Computed values

formula & symmetry & system & method & remark & result \\
\hline
tetragonal Li1 Sb1 Zn1 & P4/nmm, No. 129 & (100)-plane biaxial strain: +1.5% & GGA-PBE & - & computed bandgap 0.00 eV \\
orthorhombic Cd1 O4 Tl1 V1 & Cmcm, No. 63 & - & r2SCAN meta-GGA & - & net spin moment 0.00 μB per atom \\
ZnSnO2 & P4mm & - & r2SCAN meta-GGA & doubtful: it includes the strain energy of another functional's geometry & heat of formation -1.29 eV/atom \\
orthorhombic Cu1 Fe1 Mn1 Ni1 & Pmmm, No. 47 & same cell size and shape as FeMnPdNi & PW91 & - & density of electronic states g(E) within roughly 0.2 eV on either side of the Fermi level 1.065 states/eV per atom; Fermi-surface average of v$_{F}$ 2.781 10⁵ m/s; spin polarisation in the vicinity of the Fermi level -67.95 %; largest on-site spin moment 3.403 μ_B \\
monoclinic Mg1 O8 W2 Zn1 & P2, No. 3 & (001)-plane biaxial strain: -2% & MACE-MPA-0 (machine-learned potential) & - & strain energy per atom 6.984 meV atom⁻¹; mean in-plane stress (negative in compression) -5.092 GPa \\
orthorhombic Al1 In1 N4 Sc2 & Imma, No. 74 & at 3 gigapascals & GGA-PBEsol & - & unit-cell parameter a 6.270 Å; cell parameter along the b axis 8.770 Å; cell length c 6.244 Å; density 5.566 g/cm^3; mean nearest-neighbor separation 2.159 Å; shortest center-to-vertex distance in the N coordination polyhedron 2.117 Å \\
rhombohedral Co3 Fe1 Ni1 & R3m, No. 160 & - & PET-OMat-S (machine-learned potential) & - & incompressibility 171 GPa \\
Sb4Se3Te3 & - & sheet, -1.5% biaxial strain in its plane & GGA-PBE & - & ionization energy 4.95 eV \\
rhombohedral As1 Sb3 & R$\bar{3}$m, No. 166 & (0001)-plane biaxial strain: +3% & PET-OMAD-S (machine-learned potential) & - & frequency of the lowest Γ-point optical mode (negative values denote imaginary frequencies) 55.48 cm-1 \\
rhombohedral Bi2 Fe1 O6 Sc1 & R3, No. 146 & - & PBEsol0 & not the ground state & computed bandgap 4.18 eV \\
rhombohedral Cd1 O3 Sn1 & R32, No. 155 & (11$\bar{2}$0)-plane biaxial strain: -0.8% & GGA-PBEsol & doubtful & hole effective mass m$_{h}$* harmonically averaged over directions 1.604 m_0 \\
As1 Ge1 Se1 & - & sheet & r2SCAN meta-GGA & - & ionization energy 5.93 eV \\
cubic Al1 Mn1 Ru1 Ta1 & F$\bar{4}$3m, No. 216 & (001)-plane biaxial strain: -1% & GGA-PBE & - & density of electronic states g(E) within roughly 0.2 eV on either side of the Fermi level 0.829 states/eV per atom; Fermi-surface average of v$_{F}$ 2.119 10⁵ m/s; spin polarisation in the vicinity of the Fermi level -87.96 %; largest on-site spin moment 0.947 μ_B; strain energy per atom 3.199 meV atom⁻¹; mean in-plane stress (negative in compression) -3.737 GPa \\
trigonal ordered Ga$_{0.75}$Al$_{0.25}$As & P3m1, No. 156 & +1.5% uniaxial strain parallel to [0001] & GFN1-xTB (tight binding) & without LO-TO splitting & top zone-centre optical mode 319 cm-1 \\
HfZr3O8 & P-4m2 & - & WC & doubtful: it includes the strain energy of another functional's geometry & heat of formation -3.53 eV/atom \\
Li4In2GaAs & R-3m & - & WC & doubtful & density of electronic states g(E) within roughly 0.2 eV on either side of the Fermi level 0.307 states/eV per atom \\
TaNbO5 & Pm & +0.75% biaxial strain in the (001) plane & MACE-MPA-0 (machine-learned potential) & doubtful & strain energy per atom 2.103 meV atom⁻¹; mean in-plane stress (negative in compression) 3.081 GPa \\
monoclinic Co6 Fe5 Ti1 & P2/m, No. 10 & applied [001]–[010] shear of +0.75% & MACE-MPA-0 (machine-learned potential) & - & strain energy per atom 0.278 meV atom⁻¹; τ$_{shear}$ 0.992 GPa \\
β-TaRu & - & - & RPBE & - & heat of formation -0.27 eV/atom \\
tetragonal Ba1 C1 Pd2 Se1 & P4mm, No. 99 & +2% equibiaxial strain in (100), other strain components zero & GGA-PBEsol & - & mean nearest-neighbor separation 2.469 Å; maximum first-shell bond length around barium 3.405 Å \\
orthorhombic O4 V1 W1 & Cmmm, No. 65 & -1% uniaxial strain parallel to [010] & PET-OMat-S (machine-learned potential) & doubtful: it relaxed to a cell whose proportions differ from the given one's by over 8% & strain energy per atom 1.071 meV atom⁻¹; uniaxial stress (+ tensile, − compressive) -3.011 GPa \\
Ti3SnSe8 & - & sheet, -1% biaxial strain in its plane & GFN1-xTB (tight binding) & - & strain energy per atom 1.080 meV atom⁻¹; average in-plane stress (tensile positive) -0.473 N/m \\
Sr4ZrHf3O12 & Pmmm & at 2 GPa & GGA-PBEsol & doubtful & hole effective mass m$_{h}$* harmonically averaged over directions 1.206 m_0 \\
NiAuSi2 & Pmn21 & - & GGA-PBE & - & computed bandgap 0.00 eV \\